First-principles data

We ran DFT (r2SCAN) on an O atom (bonded to 1 Ga and 3 Zn; 3.23 Å from the defect) at an O vacancy holding one H (charge +1; as H on metal; the missing O was bonded to 2 In, 1 Ga and 1 Zn; nearest metals In at 2.0 Å, Zn at 2.1 Å, Ga at 2.2 Å, In at 2.8 Å and Zn at 3.2 Å) in amorphous InGaZnO4 (remark: not checked against measurements; a learned potential made the glass; without the cell's charged background, about 0.2 eV higher per unit of positive charge; with the core hole its sign may differ) and found that its O 1s BE shift (initial state only) vs. mean O BE of the defect-free film is 0.34 eV and its initial-state O 1s core-level shift (CLS) from the same atom's binding energy in the pristine structure is 0.16 eV.
We ran DFT (r2SCAN) on an O atom (bonded to 1 In and 3 Zn; 3.33 Å from the defect) at an O vacancy (charge 0; the missing O was bonded to 4 Zn; nearest metals Zn at 1.6 Å, Zn at 1.7 Å, Zn at 1.8 Å, Zn at 1.9 Å and Zn at 2.7 Å) in a-In–Ga–Zn–O with cation ratio In:Ga:Zn = 1:3:6 (remark: not checked against measurements; a learned potential made the glass; with the core hole its sign may differ) and found that its O 1s BE shift (initial state only) vs. mean O BE of the defect-free film is 0.23 eV and its initial-state O 1s core-level shift (CLS) from the same atom's binding energy in the pristine structure is -0.01 eV.
We ran DFT (r2SCAN) on an O atom (bonded to 2 In and 2 Ga; 3.72 Å from the defect) at an O vacancy (charge +2; the missing O was bonded to 2 In, 1 Ga and 1 Zn; nearest metals In at 2.2 Å, Ga at 2.3 Å, In at 2.3 Å, Zn at 2.9 Å and Zn at 3.4 Å) in amorphous In-Ga-Zn oxide (In:Ga:Zn = 2:1:3) (remark: not checked against measurements; a learned potential made the glass; includes a lasting rearrangement of the glass; without the cell's charged background, about 0.2 eV higher per unit of positive charge; with the core hole its sign may differ) and found that its O 1s BE shift (initial state only) vs. mean O BE of the defect-free film is -0.21 eV and its initial-state O 1s core-level shift (CLS) from the same atom's binding energy in the pristine structure is 0.00 eV.
When an O atom (neighbours Ga at 1.90 Å (which has 3 O), Zn at 1.94 Å (4 O), In at 2.13 Å (5 O); 1.94 Å from the defect) at an O vacancy (charge 0; the missing O was bonded to 2 In, 1 Ga and 1 Zn; nearest metals Ga at 1.6 Å, In at 1.7 Å, Zn at 2.1 Å, In at 2.5 Å and In at 3.5 Å) in amorphous In-Ga-Zn oxide (In:Ga:Zn = 2:3:1) is calculated with DFT (r2SCAN) (remark: not checked against measurements; a learned potential made the glass; with the core hole its sign may differ), the O 1s BE shift (initial state only) vs. mean O BE of the defect-free film is 0.05 eV and the initial-state O 1s core-level shift (CLS) from the same atom's binding energy in the pristine structure is 0.51 eV.